| Compound | Symmetry | System | Method | Remark | Result |
|---|---|---|---|---|---|
| α-quartz SiO2 | P3221, trigonal | vacancy–H complex (Vac_Si–H_i), total magnetic moment 0 μB for q = -1 and 1 μB for q = -2 | HISS | a lower electronic state was found; one charge is never the lowest (negative U); from an extrapolated curve; such values missed their lab check | relaxation energy in charge state -2, from the equilibrium geometry of charge state -1 5.43 eV |
| amorphous 3:2:1 indium-gallium-zinc oxide | - | In atom (bonded to 6 O at 2.14 to 2.28 Å), quenched structure 6, no defects | LAK on r2SCAN geometries | such values missed their lab check, which had only other elements; a learned potential made the glass | ¹¹⁵In quadrupolar coupling constant C_Q 158 MHz |
| interstitial N near the interface of amorphous HfO2 on amorphous InGaZn4O7 | - | 0.6 Å into the amorphous HfO2 from interface 2, bonded to 3 O at charge +5, bonded to 1 Hf + 1 In + 1 O + 1 Zn at charge -1, Fermi level at the VBM of amorphous InGaZn4O7, against N2 molecules | HSE06 hybrid DFT | one site in one model; includes a wider rearrangement of the stack; not checked against measurements | E_form(q = +1) 1.36 eV; E_form(q = 0) 3.77 eV |
| Zn_4 on Ru(0001)-(2×2)-O (0.25 ML, hcp sites) | - | lowest-energy structure found, unreacted with the surface | r2SCAN+rVV10 | this method missed its lab check; a much lower form may have been missed; a larger cell may hold a lower, longer shape; rests on an intact structure that is metastable against reacting with the surface; the slab's magnetism may be an artefact | per-atom dissociation energy of the supported cluster into isolated adatoms 0.22 eV; energy required to detach a single atom from the cluster onto the bare surface as an isolated adatom 0.41 eV; energy per atom relative to the bulk metal -0.02 eV; cluster binding energy per atom with respect to atoms in vacuum (> 0 if bound) 1.71 eV; energy to split into supported clusters of 2 and 2 atoms 0.20 eV |